compound & symmetry & system & functional & remark & vacuum work function [eV] & observed \\
\hline
D019 Ir$_{3}$W & - & (0001) slab, 11.0 Å thick film & DFT-PBEsol & - & 5.50 & - \\
LaNiAlSb & Pmn21 & (100) surface, 4.2 Å film & DFT-PBE & - & 4.50 & - \\
epsilon-iron monosilicide & - & (001) slab, 4.4 Å thick film & DFT-r2SCAN & doubtful & 4.42 & - \\
rutile-type tungsten dioxide & - & (001) slab, 8.0 Å thick film & DFT-PBEsol & - & 3.61 & WO2 (P21/c): work function 4.95 eV \\